{"compound": "clean Si(100)-p(2×2) with buckled dimers", "system": "N atom (in C12H29N3Ta; bonded to C and Ta, and to Si of the surface) of reacted Ta(NtBu)(NEt2)3 (split into C12H29N3Ta (on Si) and C4H10N (on Si)), θ = 0.42 nm⁻²", "method": "PBEsol ΔSCF on r²SCAN+rVV10 geometries", "remark": "not checked against measurements; other products may be lower", "core-level N 1s binding-energy shift (relative to N bonded to C and Ta in gaseous Ta(NtBu)(NEt2)3) [eV]": 1.32}